r2SCAN+rVV10 gives amorphous 57.1SiO2–26.4La2O3–16.4Al2O3 (mol%) (remark: a learned potential made the glass) a specific heat capacity in the harmonic approximation at 500 K of 0.593 J/g·K and a specific heat capacity in the harmonic approximation at 600 K of 0.621 J/g·K.

r2SCAN+rVV10 predicts that amorphous 29Al2O3–23.7La2O3–36.6HfO2–10.7ZrO2 (mol%) (remark: a learned potential made the glass) has a specific heat capacity in the harmonic approximation at 100 K of 0.157 J/g·K, a specific heat capacity in the harmonic approximation at 150 K of 0.236 J/g·K, a specific heat capacity in the harmonic approximation at 200 K of 0.299 J/g·K, a specific heat capacity in the harmonic approximation at 250 K of 0.347 J/g·K, a specific heat capacity in the harmonic approximation at 300 K of 0.382 J/g·K and a specific heat capacity in the harmonic approximation at 400 K of 0.428 J/g·K.

r2SCAN+rVV10 predicts that amorphous Si92Ge8 oxide (remark: a learned potential made the glass; the cells have voids) has a specific heat capacity in the harmonic approximation at 100 K of 0.248 J/g·K, a specific heat capacity in the harmonic approximation at 150 K of 0.391 J/g·K, a specific heat capacity in the harmonic approximation at 200 K of 0.512 J/g·K, a specific heat capacity in the harmonic approximation at 250 K of 0.614 J/g·K, a specific heat capacity in the harmonic approximation at 300 K of 0.700 J/g·K and a specific heat capacity in the harmonic approximation at 400 K of 0.832 J/g·K.

r2SCAN+rVV10 predicts that amorphous Si37Te40Se23 (remark: a learned potential made the glass) has a specific heat capacity in the harmonic approximation at 100 K of 0.189 J/g·K, a specific heat capacity in the harmonic approximation at 150 K of 0.230 J/g·K, a specific heat capacity in the harmonic approximation at 200 K of 0.256 J/g·K, a specific heat capacity in the harmonic approximation at 250 K of 0.273 J/g·K, a specific heat capacity in the harmonic approximation at 300 K of 0.283 J/g·K and a specific heat capacity in the harmonic approximation at 400 K of 0.295 J/g·K.

r2SCAN+rVV10 predicts that amorphous Al75Hf25 oxynitride with 12% N (remark: a learned potential made the glass) has a specific heat capacity in the harmonic approximation at 500 K of 0.599 J/g·K and a specific heat capacity in the harmonic approximation at 600 K of 0.628 J/g·K.

r2SCAN+rVV10 predicts that amorphous Si0.78B0.22O1.025N0.577 (remark: a learned potential made the glass) has a specific heat capacity in the harmonic approximation at 500 K of 1.01 J/g·K and a specific heat capacity in the harmonic approximation at 600 K of 1.08 J/g·K.

DFT (r2SCAN) predicts that amorphous Fe56B24Si20 (remark: a learned potential made the glass) has a specific heat capacity in the harmonic approximation at 500 K of 0.586 J/g·K and a specific heat capacity in the harmonic approximation at 600 K of 0.599 J/g·K.

r2SCAN+rVV10 predicts that amorphous Ge50Se31Te19 (remark: a learned potential made the glass) has a specific heat capacity in the harmonic approximation at 100 K of 0.216 J/g·K, a specific heat capacity in the harmonic approximation at 150 K of 0.252 J/g·K, a specific heat capacity in the harmonic approximation at 200 K of 0.268 J/g·K, a specific heat capacity in the harmonic approximation at 250 K of 0.277 J/g·K, a specific heat capacity in the harmonic approximation at 300 K of 0.281 J/g·K and a specific heat capacity in the harmonic approximation at 400 K of 0.286 J/g·K.

r2SCAN+rVV10 predicts that amorphous Si0.62Al0.38O0.525N0.857 (remark: a learned potential made the glass) has a specific heat capacity in the harmonic approximation at 100 K of 0.193 J/g·K, a specific heat capacity in the harmonic approximation at 150 K of 0.353 J/g·K, a specific heat capacity in the harmonic approximation at 200 K of 0.498 J/g·K, a specific heat capacity in the harmonic approximation at 250 K of 0.623 J/g·K, a specific heat capacity in the harmonic approximation at 300 K of 0.726 J/g·K and a specific heat capacity in the harmonic approximation at 400 K of 0.878 J/g·K.

r2SCAN+rVV10 gives amorphous Sb36Ge22S42 (remark: a learned potential made the glass) a specific heat capacity in the harmonic approximation at 100 K of 0.217 J/g·K, a specific heat capacity in the harmonic approximation at 150 K of 0.266 J/g·K, a specific heat capacity in the harmonic approximation at 200 K of 0.292 J/g·K, a specific heat capacity in the harmonic approximation at 250 K of 0.307 J/g·K, a specific heat capacity in the harmonic approximation at 300 K of 0.316 J/g·K and a specific heat capacity in the harmonic approximation at 400 K of 0.326 J/g·K.

r2SCAN+rVV10 gives amorphous 75.7ZrO2–10.7Lu2O3–7.7La2O3–5.9HfO2 (mol%) (remark: a learned potential made the glass) a specific heat capacity in the harmonic approximation at 100 K of 0.159 J/g·K, a specific heat capacity in the harmonic approximation at 150 K of 0.240 J/g·K, a specific heat capacity in the harmonic approximation at 200 K of 0.301 J/g·K, a specific heat capacity in the harmonic approximation at 250 K of 0.346 J/g·K, a specific heat capacity in the harmonic approximation at 300 K of 0.378 J/g·K and a specific heat capacity in the harmonic approximation at 400 K of 0.417 J/g·K.

r2SCAN+rVV10 gives amorphous Hf0.9Al0.1O0.876N0.716 (remark: a learned potential made the glass) a specific heat capacity in the harmonic approximation at 500 K of 0.305 J/g·K and a specific heat capacity in the harmonic approximation at 600 K of 0.316 J/g·K.

r2SCAN+rVV10 predicts that amorphous As5Se70Te25 (remark: a learned potential made the glass) has a specific heat capacity in the harmonic approximation at 100 K of 0.209 J/g·K, a specific heat capacity in the harmonic approximation at 150 K of 0.239 J/g·K, a specific heat capacity in the harmonic approximation at 200 K of 0.253 J/g·K, a specific heat capacity in the harmonic approximation at 250 K of 0.260 J/g·K, a specific heat capacity in the harmonic approximation at 300 K of 0.264 J/g·K and a specific heat capacity in the harmonic approximation at 400 K of 0.268 J/g·K.

r2SCAN+rVV10 gives amorphous 78Al2O3–22Y2O3 (mol%) (remark: a learned potential made the glass) a specific heat capacity in the harmonic approximation at 100 K of 0.213 J/g·K, a specific heat capacity in the harmonic approximation at 150 K of 0.355 J/g·K, a specific heat capacity in the harmonic approximation at 200 K of 0.477 J/g·K, a specific heat capacity in the harmonic approximation at 250 K of 0.575 J/g·K, a specific heat capacity in the harmonic approximation at 300 K of 0.652 J/g·K and a specific heat capacity in the harmonic approximation at 400 K of 0.756 J/g·K.

r2SCAN+rVV10 predicts that amorphous 21.2In2O3–30.3ZnO–25.5GeO2–23SnO2 (mol%) (remark: a learned potential made the glass) has a specific heat capacity in the harmonic approximation at 500 K of 0.481 J/g·K and a specific heat capacity in the harmonic approximation at 600 K of 0.496 J/g·K.

r2SCAN+rVV10 predicts that amorphous Ta75Ti14Hf11 oxide (remark: a learned potential made the glass) has a specific heat capacity in the harmonic approximation at 100 K of 0.131 J/g·K, a specific heat capacity in the harmonic approximation at 150 K of 0.195 J/g·K, a specific heat capacity in the harmonic approximation at 200 K of 0.244 J/g·K, a specific heat capacity in the harmonic approximation at 250 K of 0.282 J/g·K, a specific heat capacity in the harmonic approximation at 300 K of 0.310 J/g·K and a specific heat capacity in the harmonic approximation at 400 K of 0.348 J/g·K.

r2SCAN+rVV10 gives amorphous 8.9Ta2O5–16.8ZrO2–2.8La2O3–71.5TeO2 (mol%) (remark: a learned potential made the glass) a specific heat capacity in the harmonic approximation at 500 K of 0.417 J/g·K and a specific heat capacity in the harmonic approximation at 600 K of 0.430 J/g·K.

r2SCAN+rVV10 predicts that amorphous C65B29N6 (ρ = 2.743 g/cm³) (remark: a learned potential made the glass) has a specific heat capacity in the harmonic approximation at 100 K of 0.107 J/g·K, a specific heat capacity in the harmonic approximation at 150 K of 0.262 J/g·K, a specific heat capacity in the harmonic approximation at 200 K of 0.446 J/g·K, a specific heat capacity in the harmonic approximation at 250 K of 0.636 J/g·K, a specific heat capacity in the harmonic approximation at 300 K of 0.816 J/g·K and a specific heat capacity in the harmonic approximation at 400 K of 1.13 J/g·K.

r2SCAN+rVV10 predicts that amorphous Al40Sn30In20Ga10 oxide (remark: a learned potential made the glass) has a specific heat capacity in the harmonic approximation at 500 K of 0.560 J/g·K and a specific heat capacity in the harmonic approximation at 600 K of 0.583 J/g·K.

r2SCAN+rVV10 gives amorphous 10SiO2–90TeO2 (mol%) (remark: a learned potential made the glass) a specific heat capacity in the harmonic approximation at 500 K of 0.447 J/g·K and a specific heat capacity in the harmonic approximation at 600 K of 0.461 J/g·K.

r2SCAN+rVV10 gives amorphous Si34Ga20Te30Se16 (remark: a learned potential made the glass) a specific heat capacity in the harmonic approximation at 100 K of 0.200 J/g·K, a specific heat capacity in the harmonic approximation at 150 K of 0.248 J/g·K, a specific heat capacity in the harmonic approximation at 200 K of 0.276 J/g·K, a specific heat capacity in the harmonic approximation at 250 K of 0.294 J/g·K, a specific heat capacity in the harmonic approximation at 300 K of 0.305 J/g·K and a specific heat capacity in the harmonic approximation at 400 K of 0.317 J/g·K.

r2SCAN+rVV10 gives amorphous Ge6Se60Te34 (remark: a learned potential made the glass) a specific heat capacity in the harmonic approximation at 500 K of 0.258 J/g·K and a specific heat capacity in the harmonic approximation at 600 K of 0.260 J/g·K.

r2SCAN+rVV10 predicts that amorphous Ge23In5Te72 (remark: a learned potential made the glass) has a specific heat capacity in the harmonic approximation at 500 K of 0.216 J/g·K and a specific heat capacity in the harmonic approximation at 600 K of 0.217 J/g·K.

r2SCAN+rVV10 gives amorphous 33.3Ga2O3–66.7ZnO (mol%) (remark: a learned potential made the glass) a specific heat capacity in the harmonic approximation at 100 K of 0.223 J/g·K, a specific heat capacity in the harmonic approximation at 150 K of 0.321 J/g·K, a specific heat capacity in the harmonic approximation at 200 K of 0.396 J/g·K, a specific heat capacity in the harmonic approximation at 250 K of 0.452 J/g·K, a specific heat capacity in the harmonic approximation at 300 K of 0.493 J/g·K and a specific heat capacity in the harmonic approximation at 400 K of 0.546 J/g·K.

r2SCAN+rVV10 gives amorphous 60Ga2O3–40GeO2 (mol%) (remark: a learned potential made the glass) a specific heat capacity in the harmonic approximation at 100 K of 0.203 J/g·K, a specific heat capacity in the harmonic approximation at 150 K of 0.305 J/g·K, a specific heat capacity in the harmonic approximation at 200 K of 0.385 J/g·K, a specific heat capacity in the harmonic approximation at 250 K of 0.447 J/g·K, a specific heat capacity in the harmonic approximation at 300 K of 0.494 J/g·K and a specific heat capacity in the harmonic approximation at 400 K of 0.557 J/g·K.

r2SCAN+rVV10 predicts that amorphous 75SnO2–25In2O3 (mol%) (remark: a learned potential made the glass) has a specific heat capacity in the harmonic approximation at 500 K of 0.430 J/g·K and a specific heat capacity in the harmonic approximation at 600 K of 0.443 J/g·K.

DFT (r2SCAN) gives amorphous Co65Fe25B10 (remark: a learned potential made the glass; some cells are partly ordered) a specific heat capacity in the harmonic approximation at 100 K of 0.231 J/g·K, a specific heat capacity in the harmonic approximation at 150 K of 0.319 J/g·K, a specific heat capacity in the harmonic approximation at 200 K of 0.368 J/g·K, a specific heat capacity in the harmonic approximation at 250 K of 0.397 J/g·K, a specific heat capacity in the harmonic approximation at 300 K of 0.416 J/g·K and a specific heat capacity in the harmonic approximation at 400 K of 0.436 J/g·K.

r2SCAN+rVV10 predicts that amorphous 80Ta2O5–20Bi2O3 (mol%) (remark: a learned potential made the glass) has a specific heat capacity in the harmonic approximation at 500 K of 0.327 J/g·K and a specific heat capacity in the harmonic approximation at 600 K of 0.338 J/g·K.

r2SCAN+rVV10 gives amorphous As13Sb10Te53Se24 (remark: a learned potential made the glass) a specific heat capacity in the harmonic approximation at 100 K of 0.185 J/g·K, a specific heat capacity in the harmonic approximation at 150 K of 0.207 J/g·K, a specific heat capacity in the harmonic approximation at 200 K of 0.216 J/g·K, a specific heat capacity in the harmonic approximation at 250 K of 0.221 J/g·K, a specific heat capacity in the harmonic approximation at 300 K of 0.223 J/g·K and a specific heat capacity in the harmonic approximation at 400 K of 0.226 J/g·K.

DFT (r2SCAN) gives amorphous Ni55N31Si14 (remark: a learned potential made the glass) a specific heat capacity in the harmonic approximation at 100 K of 0.233 J/g·K, a specific heat capacity in the harmonic approximation at 150 K of 0.330 J/g·K, a specific heat capacity in the harmonic approximation at 200 K of 0.398 J/g·K, a specific heat capacity in the harmonic approximation at 250 K of 0.447 J/g·K, a specific heat capacity in the harmonic approximation at 300 K of 0.482 J/g·K and a specific heat capacity in the harmonic approximation at 400 K of 0.528 J/g·K.

r2SCAN+rVV10 predicts that amorphous Ga22Te53S25 (remark: a learned potential made the glass; the alloy has partly unmixed) has a specific heat capacity in the harmonic approximation at 100 K of 0.191 J/g·K, a specific heat capacity in the harmonic approximation at 150 K of 0.225 J/g·K, a specific heat capacity in the harmonic approximation at 200 K of 0.243 J/g·K, a specific heat capacity in the harmonic approximation at 250 K of 0.253 J/g·K, a specific heat capacity in the harmonic approximation at 300 K of 0.259 J/g·K and a specific heat capacity in the harmonic approximation at 400 K of 0.265 J/g·K.

r2SCAN+rVV10 predicts that amorphous Hf95Ge5 oxide (remark: a learned potential made the glass) has a specific heat capacity in the harmonic approximation at 100 K of 0.116 J/g·K, a specific heat capacity in the harmonic approximation at 150 K of 0.172 J/g·K, a specific heat capacity in the harmonic approximation at 200 K of 0.217 J/g·K, a specific heat capacity in the harmonic approximation at 250 K of 0.250 J/g·K, a specific heat capacity in the harmonic approximation at 300 K of 0.275 J/g·K and a specific heat capacity in the harmonic approximation at 400 K of 0.307 J/g·K.